The reaction Si(nBu)(OH)3 → C4H11O3Si* + H* (by O-H scission, with the H going to the surface's N; Si(nBu)(OH)3 = butyltrihydroxysilane) on TiN(100) (clean surface) (1.16 nm² cell, gas at 10 Pa) was studied in transition-state theory on rev-vdW-DF2//r2SCAN+rVV10 (remark: this method missed its lab check on sticking probabilities; the product can fall back, so it assumes a further step that takes 1 s), where its log10 of the site-normalised net rate (s⁻¹) at 150 °C, parallel reactions not considered equals 1.4, its log10 of the site-normalised net rate (s⁻¹) at 250 °C, parallel reactions not considered equals 0.2, its log10 of the site-normalised net rate (s⁻¹) at 350 °C, parallel reactions not considered equals -2.3 and its log10 of the site-normalised net rate (s⁻¹) at 450 °C, parallel reactions not considered equals -4.1. Within r2SCAN+rVV10, the reaction O-H* + Ru(tmm)(CO)3 → O-Ru(CO)3(tmm·H)* (Ru(tmm)(CO)3 = tricarbonyl(trimethylenemethane)ruthenium) on β-Si<sub>3</sub>N<sub>4</sub>(0001) surface terminated with 6.0 OH nm⁻² and 6.0 NH nm⁻² (1.50 nm² cell) (remark: this method missed its lab check on barriers; a lower path may exist; the slab has a lower form) is found to have an E<sub>a</sub> from the adsorbed state of 1.50 eV and an E<sub>TS</sub> relative to the separated reactants of 0.84 eV. Within HSE06 (relaxed in HSE06), an O vacancy in amorphous Ga-Zn oxide (Ga:Zn = 1:1) (Fermi level at the conduction band minimum, against ½O2) (remark: a learned potential made the glass; not checked against measurements) is found to have a σ(E<sub>f</sub>) at the most stable site across samples, q = +2 of 0.29 eV and a σ(E<sub>f</sub>) at the most stable site across samples, q = 0 of 0.10 eV. Within GGA-PBEsol, the band of the antisymmetric deformation of SiH3 bonded to C (the higher in wavenumber of 2 such; one mode per cell) at the reacting site after the step SiH4(g) → SiH3* + H* (at two bonded surface atoms (bare Si and bare C)) on otherwise H-covered 4H-SiC(11-20) (1.1 nm² cell) (remark: not checked against measurements; the product may have lower forms) is found to have an infrared intensity per cell for polarization perpendicular to the surface of 0.5 km/mol. Within HSE06 on r2SCAN geometries, an O atom (bonded to 1 In and 3 Zn at 1.97 to 2.12 Å) in amorphous InGaZnO4 (cooled at 270 K/ps) (defect-free, quenched sample 7) (remark: such values missed their lab check; a learned potential made the glass) is found to have a ¹⁷O NMR quadrupolar coupling parameter C_Q of 1.94 MHz. layered hexagonal phase of GaN with an indium cation fraction of 41.7%, constrained to stay flat (stress-free, one quasi-random Ga28In20N48 cell) was studied in r²SCAN (remark: not checked against measurements), where its lattice constant a equals 3.478 Å and its c lattice parameter equals 4.887 Å. Within r2SCAN+rVV10//rev-vdW-DF2, the (211) CuAl<sub>2</sub> surface in I4/mcm (outer planes as cut: Al/Cu/Cu/Al at depths of 0.0/0.2/1.4/1.6 Å, axes: 6.0 × 6.0 × 4.9 Å) (remark: not checked against measurements; the surface reconstructs far from this termination) is found to have an electron work function of 4.5 eV. Within LAK, the N_O substitutional defect in an Mo(110)/amorphous Al<sub>2</sub>O<sub>3</sub>/Mo(110) metal-insulator-metal stack (9.0 Å from the electrode's outer plane at interface 1, in the amorphous Al2O3, at a site bonded to 3 Al, 8.9×10¹³ per cm²) (remark: one site in one model; the defect moves or rebonds away from this site; includes a wider rearrangement of the stack; not checked against measurements) is found to have a formation energy at the Fermi energy of the electrode, using N<sub>2</sub> and O<sub>2</sub> molecules as chemical potential references of 3.36 eV. Within ωB97M-V//ωB97X-D3(BJ), gaseous YMeCl2 (name: dichloro(methyl)yttrium) is found to have a C 2p character of the orbital vacated on vertical ionization of 73 %, an Y 4d character of the orbital vacated on vertical ionization of 6 %, a Cl 3p character of the orbital vacated on vertical ionization of 4 % and a root-mean-square (RMS) radius of the orbital from which the electron is removed in vertical ionization of 1.5 Å. Within r2SCAN+rVV10, the removal of one surface atom as NiF2(g) on initially clean NiAl(110) after adsorption of 4.3 F atoms per nm² (0.92 nm² cell) (remark: not checked against measurements; a rebuilt layer, which a real surface needn't reach; an upper bound) is found to have an energy of removal at the most favourable site found, using surface ligands where any are needed of 5.76 eV. Within HSE, an O vacancy holding one H in amorphous In-Ga oxide (In:Ga = 1:2) (mean over 4 sites with 3 Ga around the site, Fermi level at the conduction band minimum, against ½O2 and ½H2) (remark: a learned potential made the glass; not checked against measurements) is found to have a formation energy of the defect in the +1 charge state of 3.25 eV. Within r2SCAN-D4//ωB97X-D3(BJ), the gas-phase reaction Si(CH3)3(NHSi(CH3)3) + Si(NH2)4 → Si(CH3)3(NH2) + Si(CH3)3(NHSi(NH2)3) (second reactant: a molecular model of an amino group; surface modeled: silicon nitride) (remark: not checked against measurements; part of the path wasn't followed, so the barrier may be higher) is found to have a 298 K enthalpy of the transition structure on the singlet PES relative to infinitely separated reactants of 121.9 kJ/mol. a single interstitial Rh atom in a-Al<sub>2</sub>O<sub>3</sub> (charge +1, mean over cells) was studied in r²SCAN (remark: a learned potential made the glass), where its Bader atomic charge of Rh at the TS of the hop equals 0.40 e, its net spin moment at the transition state of migration equals 0.5 Bohr magnetons, its d<sub>NN</sub>(Rh) at the migration transition state equals 2.04 Å and its distortion energy of the amorphous matrix at the saddle point for migration equals 2.21 eV. Within rev-vdW-DF2, SiCl<sub>2</sub>N(C(CH<sub>3</sub>)(NCH<sub>3</sub>))(CH<sub>3</sub>) on the NiSi(111) surface terminated by both Ni and Si (remark: this method missed its lab check) is found to have an E<sub>f</sub> vs. CH<sub>4</sub>(g), NH<sub>3</sub>(g), SiH<sub>4</sub>(g), HCl(g) and H<sub>2</sub>(g) of -0.05 eV. Within DFT-LDA, polar o-HfO<sub>2</sub> (Pca2_1) with a cation sublattice that is 6.25% W and 3.12% vacant, the vacancies compensating the W (stress-free, one quasi-random Hf29W2O64 cell, uniform polarization reversal with oxygen crossing the cation planes, through Pbcm) (remark: the same calculation in r2SCAN+rVV10 missed its lab check; real films switch at far lower fields) is found to have an intrinsic switching field from the maximum slope of the energy path, forward of 20.5 MV/cm and an E<sub>c</sub> (intrinsic, max. path slope, backward) of 22.2 MV/cm. Within DFT-LDA, polar o-HfO<sub>2</sub> with 12.5% of the cations replaced by Ce (stress-free, one quasi-random Hf28Ce4O64 cell) (remark: not checked against measurements) is found to have a B<sub>H</sub> of 233 GPa and an isotropic aggregate shear modulus, (G<sub>V</sub> + G<sub>R</sub>)/2 of 108 GPa.